Computed values

According to HSE06 ΔSCF on r2SCAN geometries, the O atom (of those within 4 Å) whose 1s level changes most at an O vacancy (charge +2) in amorphous InGaZnO4 (cooled at 270 K/ps) (remark: not checked against measurements; a learned potential made the glass; some sites aren't minima in HSE06; some sites include a lasting rearrangement of the glass) has an intersite spread in the chemical shift of the O 1s photoelectron binding energy (1σ, 32 sites) of 0.59 eV.
At the LAK ΔSCF on r2SCAN geometries level, the O atom (of those within 4 Å) whose 1s level changes most at interstitial H (charge -1) in amorphous Ga2O3 (a-Ga2O3) (remark: not checked against measurements; a learned potential made the glass; some sites aren't minima in HSE06; some sites include a lasting rearrangement of the glass; most sites probably have a lower form) shows an intersite spread in the chemical shift of the O 1s photoelectron binding energy (1σ, 16 sites) of 0.55 eV.
At the HSE06 ΔSCF on r2SCAN geometries level, the O atom (of those within 4 Å) whose 1s level changes most at an O vacancy holding one H (charge -1; with two electrons trapped on metals) in amorphous ternary oxide containing indium and zinc in a mole ratio of 2 to 1 (remark: not checked against measurements; a learned potential made the glass; most sites may ionize in a larger cell; some sites aren't minima in HSE06; most sites include a lasting rearrangement of the glass; most sites are probably less stable than at charge +1) shows an intersite spread in the chemical shift of the O 1s photoelectron binding energy (1σ, 4 sites) of 0.39 eV.
At the LAK ΔSCF on r2SCAN geometries level, the O atom (of those within 4 Å) whose 1s level changes most at an O vacancy holding one H (charge -1; with two electrons trapped on metals) in amorphous In-Ga-Zn oxide (In:Ga:Zn = 3:2:1) (remark: not checked against measurements; a learned potential made the glass; most sites may ionize in a larger cell; some sites include a lasting rearrangement of the glass; most sites are probably less stable than at charge +1) shows an intersite spread in the chemical shift of the O 1s photoelectron binding energy (1σ, 6 sites) of 0.35 eV.
According to LAK ΔSCF on r2SCAN geometries, the O atom (of those within 4 Å) whose 1s level changes most at an O vacancy (charge +2) in amorphous In-Ga-Zn oxide (In:Ga:Zn = 2:1:1) (remark: not checked against measurements; a learned potential made the glass; some sites aren't minima in HSE06; some sites include a lasting rearrangement of the glass) has an intersite spread in the chemical shift of the O 1s photoelectron binding energy (1σ, 26 sites) of 0.40 eV.
At the HSE06 ΔSCF on r2SCAN geometries level, the O atom (of those within 4 Å) whose 1s level changes most at an O vacancy holding one H (charge +1) in amorphous ternary oxide containing gallium and zinc in a mole ratio of 1 to 2 (remark: not checked against measurements; a learned potential made the glass; some sites include a lasting rearrangement of the glass) shows an intersite spread in the chemical shift of the O 1s photoelectron binding energy (1σ, 5 sites) of 0.31 eV.
At the HSE06 ΔSCF on r2SCAN geometries level, the O atom (of those within 4 Å) whose 1s level changes most at interstitial H (charge -1) in amorphous Ga-Zn oxide (Ga:Zn = 2:1) (remark: not checked against measurements; a learned potential made the glass; most sites include a lasting rearrangement of the glass; most sites probably have a lower form) shows an intersite spread in the chemical shift of the O 1s photoelectron binding energy (1σ, 6 sites) of 0.62 eV.
At the LAK ΔSCF on r2SCAN geometries level, a hydroxyl's O at interstitial H (charge -1; with two electrons trapped on metals) in amorphous ternary oxide containing indium and zinc in a mole ratio of 1 to 3 (remark: a learned potential made the glass; most sites may ionize in a larger cell; some sites include a lasting rearrangement of the glass; most sites are probably less stable than at charge +1) shows an intersite spread in the chemical shift of the O 1s photoelectron binding energy (1σ, 16 sites) of 0.51 eV.